Calculated properties

Q: What does DFT-HSE06 give for nickel substituting for aluminum in α-alumina (charge -2, spin 1/2, about C1 symmetry, nucleus: O with 3 Al at 1.77 to 1.87 Å and 1 Ni at 2.00 Å, 2.0 Å from the atom with the most spin)?
A: The principal ¹⁷O hyperfine value (smallest in size) is -3.67 MHz, the principal ¹⁷O hyperfine value (middle in size) is -4.37 MHz, the principal ¹⁷O hyperfine value (largest in size) is -10.3 MHz and the core-polarization part of the isotropic ¹⁷O hyperfine coupling is 0.58 MHz.

Q: What does DFT-HSE06 give for an O vacancy near an interface of the HfO2/SiO2/Si(110) stack (0.1 Å into the amorphous HfO2 from interface 2, the first interface of SiO2 with HfO2, at a site bonded to 2 Hf + 1 Si) (remark: one site in one model)?
A: The net spin moment (charge state 0) is 0.00 μB and the shortest distance across the vacancy, Si-Hf (charge state 0) is 3.28 Å.

Q: What does r²SCAN+rVV10 give for a Se vacancy with added F near the interface of h-BN on monolayer WSe2 (1.6 Å into the monolayer WSe2 from interface 1) (remark: one site in one model; includes a wider rearrangement of the stack; not checked against measurements)?
A: The binding energy (positive if bound) relative to a free F atom (charge 0 before and after) is 4.36 eV, the binding energy (positive if bound) relative to a free F atom (charge -1 before and after) is 4.16 eV, the binding energy (positive if bound) relative to a free F atom (charge -2 before and after) is 4.16 eV, the binding energy (positive if bound) relative to a free F atom (Fermi level at the VBM of monolayer WSe2) is 5.04 eV, the binding energy (positive if bound) relative to a free F atom (Fermi level at mid-gap of monolayer WSe2) is 4.36 eV and the binding energy (positive if bound) relative to a free F atom (Fermi level at the CBM of monolayer WSe2) is 4.16 eV.

Task: estimate the r²SCAN ΔSCF result for amorphous In-Ga-Zn-O (In:Ga:Zn = 3:2:1) (defect-free quenched configuration #8) (remark: such values missed their lab check; a learned potential made the glass).
Answer: change in the mean binding-energy difference O 1s less In 3d (relative to crystalline In2O3) 0.18 eV, change in the mean binding-energy difference O 1s less Ga 2p (relative to crystalline β-Ga2O3) -0.28 eV and change in the mean binding-energy difference O 1s less Zn 2p (relative to crystalline ZnO) -0.28 eV

Q: What does DD-RSH-CAM give for manganese substituting for silicon in silicon carbodiimide nitride (Aea2)?
A: The distance from the Mn atom to its nearest neighbour, N (charge +3) is 1.98 Å, the displacement of the Mn atom from the lattice site (charge +3) is 0.35 Å, the distance from the Mn atom to its nearest neighbour, N (charge +2) is 1.92 Å, the displacement of the Mn atom from the lattice site (charge +2) is 0.20 Å, the distance from the Mn atom to its nearest neighbour, N (charge +1) is 1.85 Å and the displacement of the Mn atom from the lattice site (charge +1) is 0.37 Å.

Task: estimate the DD-r²SCAN result for silver substituting for silicon in α-quartz silica (P3_221) (net magnetization 2 μB (q = +1), 1 μB (q = 0)) (remark: the same atoms are lower as another defect).
Answer: mass-weighted displacement ΔQ between the charge states (+1/0) 3.82 amu^½ Å and largest displacement of an atom between the charge states (+1/0) 0.28 Å

Task: estimate the HSE06 on r²SCAN geometries result for an O atom (of a hydroxyl; neighbours Zn at 1.99 Å (which has 4 O), Ga at 2.04 Å (5 O), Zn at 2.17 Å (4 O); H at 0.983 Å; 0.98 Å from the defect) at an O vacancy holding two H (charge +2; as one H on metal and a hydroxyl; the missing O was bonded to 1 In, 1 Ga and 1 Zn; nearest metals Ga at 2.1 Å, Zn at 2.2 Å, In at 2.7 Å, Ga at 2.8 Å and Zn at 3.1 Å) in amorphous In-Ga-Zn-O (In:Ga:Zn = 1:4:1) (remark: such values missed their lab check; a learned potential made the glass).
Answer: quadrupole coupling C_Q of ¹⁷O -5.04 MHz and field-gradient asymmetry η 0.72

Task: estimate the PBEsol (partly with r²SCAN force constants) + T-matrix and Boltzmann transport result for carbon substituting for selenium in cubic zinc selenide (N_defect = 1e20 cm^-3, charge state -2, free-carrier scattering omitted) (remark: the same calculation in r2SCAN missed its lab check on dopants that give free carriers).
Answer: lattice thermal conductivity at 300 K (with only the defect's mass change) 16.7 W/(m K)

Task: estimate the DFT-r2SCAN result for an O atom (bonded to 1 In and 2 Zn; to 2 In and 2 Zn without the defect; 2.26 Å from the defect) at interstitial H (charge -1; as a hydroxyl; nearest metals Zn at 2.3 Å, In at 2.5 Å, In at 2.7 Å, In at 2.8 Å and In at 2.9 Å) in amorphous indium-zinc oxide (2:1 In:Zn) (remark: not checked against measurements; a learned potential made the glass; it may ionize in a larger cell; metals trap two of the electrons, and in HSE06 such forms are almost never as stable as charge +1; without the cell's charged background, about 0.2 eV higher per unit of positive charge; with the core hole its sign may differ).
Answer: initial-state O 1s binding-energy shift (relative to its element's mean in the defect-free film) -0.39 eV and initial-state O 1s binding-energy shift (relative to the same atom without the defect) -0.53 eV

Task: estimate the LAK on r²SCAN geometries result for an O atom (bonded to 4 Zn; to 1 Ga and 3 Zn without the defect; 3.79 Å from the defect) at interstitial H (charge +1; as a hydroxyl; nearest metals Zn at 2.5 Å, Zn at 2.6 Å, In at 2.8 Å, In at 2.8 Å and In at 3.2 Å) in amorphous In-Ga-Zn oxide (In:Ga:Zn = 2:1:2) (remark: such values missed their lab check; a learned potential made the glass; includes a lasting rearrangement of the glass).
Answer: quadrupole coupling C_Q of ¹⁷O 1.77 MHz

Q: What does ωB97X-D3(BJ) give for the prereaction complex for gas-phase formation of NiHBrCl2 from NiCl2 and HBr by oxidative addition (OA) (triplet spin state)?
A: The entropy at 298 K and 1 bar relative to the separated reactants is -103.8 J/(mol K), the total Hirshfeld charge on the first reactant's atoms is -0.25 e and the net spin population on the first reactant's atoms is 1.93.

Q: What does DD-PBE0 on HSE06 geometries give for a defect pair of an oxygen vacancy defect and lanthanum substituting for zirconium in zircon-type ZrSiO4 (0 charge state, S = 1/2, symmetry close to Cs) (remark: this charge is never the stable one)?
A: The net spin on all the La atoms is 0.07 electrons, the net spin on all the O atoms is 0.31 electrons, the net spin on all the Si atoms is 0.55 electrons and the net spin on all the Zr atoms is 0.06 electrons.

Q: What does r²SCAN-D4//ωB97X-D3(BJ) give for the intermediate complex on the reactant side of the transition state for the gas-phase insertion InF3 + SiHCl → In(SiHClF)F2 (2S+1 = 1) (remark: not checked against measurements)?
A: The enthalpy at 298 K relative to the separated reactants is -172.2 kJ/mol.

Q: What does DFT-PBEsol give for the band of the umbrella of CH3 bonded to C (mixed with the scissor of CH2 bonded to C and Ru; C-C stretch of CH2 bonded to C and Ru; the lower in wavenumber of 2 such; one mode per cell) at the reacting site after the step Ru(dmbd)(CO)3 → Ru(dmbd)(CO)2* + CO* (dmbd = 2,3-dimethylbutadiene) on pristine W(110) (supercell cross-section 1.1 nm²) (remark: not checked against measurements; the product may have lower forms)?
A: The infrared intensity (per cell, field normal to the surface) is 0.0 km/mol.

Task: estimate the G0W0@ωB97X-D3(BJ)//ωB97X-D3(BJ) result for gaseous ReO2(OMe) (name: methoxodioxorhenium) (remark: not checked against measurements).
Answer: binding energy of occupied level 13 (counted from the highest, with levels of like energy grouped) 28.6 eV, binding energy of occupied level 14 (counted from the highest, with levels of like energy grouped) 29.2 eV and binding energy of occupied level 15 (counted from the highest, with levels of like energy grouped) 32.3 eV

Q: What does rev-vdW-DF2 give for AlH(CH3)Cl adsorbed on Al-terminated NiAl(100)?
A: The shortest bond from adsorbate Al to surface Al is 2.60 Å, the shortest bond from adsorbate Cl to surface Al is 2.34 Å, the shortest bond from adsorbate H to surface Al is 1.70 Å, the Al-C bond length within the adsorbate is 1.96 Å, the C-H bond length within the adsorbate is 1.10 Å and the Al-Cl bond length within the adsorbate is 2.41 Å.

Task: estimate the DFT-r2SCAN result for an O atom (bonded to 2 In and 2 Zn; to 3 In and 1 Zn without the defect; 2.25 Å from the defect) at an O vacancy holding one H (charge +1; as H on metal; the missing O was bonded to 1 In and 3 Zn; nearest metals Zn at 1.7 Å, Zn at 2.0 Å, Zn at 2.3 Å, In at 2.8 Å and In at 3.1 Å) in amorphous indium-zinc oxide (1:2 In:Zn) (remark: not checked against measurements; a learned potential made the glass; includes a lasting rearrangement of the glass; without the cell's charged background, about 0.2 eV higher per unit of positive charge; with the core hole its sign may differ).
Answer: initial-state O 1s binding-energy shift (relative to its element's mean in the defect-free film) -0.19 eV and initial-state O 1s binding-energy shift (relative to the same atom without the defect) 0.22 eV

Q: What does r²SCAN+rVV10 on rescaled r²SCAN geometries give for interstitial F in RuO2 (P42/mnm) (under 1 bar each of HF and H2, if no compound forms) (remark: not checked against measurements; run without spin, though r2SCAN would give the crystal moments)?
A: The log10 of the solubility in F atoms per host atom (100 °C) is -62.7, the log10 of the solubility in F atoms per host atom (400 °C) is -36.6 and the log10 of the solubility in F atoms per host atom (800 °C) is -24.4.

Task: estimate the rev-vdW-DF2 result for the reaction Hf(NH3)Cp2Cl* → HfCp2Cl* + NH3* on Hf/N-terminated HfN(100).
Answer: Hf-N distance in the transition state (breaking bond) 2.92 Å, magnitude of the transition state's imaginary frequency (rigid slab) 181 cm-1, net Bader charge on the adsorbate in the transition state -0.45 e and zero-point correction to the forward barrier 0.03 eV

Task: estimate the PBEsol on HSE06 geometries result for C on O's site next to Cl on O's site in monoclinic ZrO2 (P21/c) (charge 0, spin 1/2, on the O site with 4 Zr at a mean 2.21 Å and the O site with 3 Zr at a mean 2.09 Å, about C1 symmetry) (remark: this charge is never the stable one).
Answer: net spin on all the C atoms 0.60 electrons, net spin on all the Cl atoms 0.11 electrons, net spin on all the O atoms 0.13 electrons and net spin on all the Zr atoms 0.16 electrons

Q: What does r²SCAN on HSE06 geometries give for a defect pair of fluorine substituting for oxygen and fluorine substituting for oxygen in cubic yttrium oxide (charge +1, spin 1/2, about C1 symmetry, nucleus: O with 4 Y at 2.19 to 2.33 Å, 2.19 Å from the atom with the most spin) (remark: this charge is never the stable one)?
A: The quadrupole coupling eQVzz/h of ¹⁷O is -0.91 MHz and the net spin on the atom (in its Voronoi cell) is 0.048 electrons.

Q: What does LC-ωPBE-D3(BJ)/SMD//B3LYP-D4 give for the wet-chemical step in which aqueous OH⁻ breaks the Si-Cl bond on post-halogen-etch silicon (modeled as the cluster Si(SiH3)3-Cl) (no extra explicit waters, [etchant] = 1 mol/L, direct path with no adduct formed) (remark: this method missed its lab check; rough, as its top isn't a saddle; with so few waters the barrier may be far off)?
A: The Gibbs energy barrier at 25 °C (largest rise from the reactants or any minimum reached first) is 26.1 kJ/mol and the log10 of the Eyring rate per bond in s⁻¹ (25 °C, 1 mol/L of etchant) is 8.2.

Task: estimate the DFT-r2SCAN result for Cu substituting for Mo at the coincidence interface of tetragonal MoSi2(110) with bcc Ta(110) (solute on the most open Mo site, 1.06 nm² per solute atom, 3:7 surface-cell match, 24.7° rotation, Ta strain 1.4% and -3.1%) (remark: not checked against measurements; an idealized interface, with no sites tried inside the Ta).
Answer: segregation energy from a substitutional site in bulk MoSi2 (negative if bound) -1.68 eV

Q: What does r²SCAN-D4//ωB97X-D3(BJ) give for gas-phase ligand exchange between WH3Br2 and SiH4 to form WH4Br and SiH3Br (remark: not checked against measurements; the saddle lies below the separated products; strong spin-orbit coupling is left out)?
A: The activation enthalpy at 298 K (from separated reactants, doublet path) is 48.1 kJ/mol.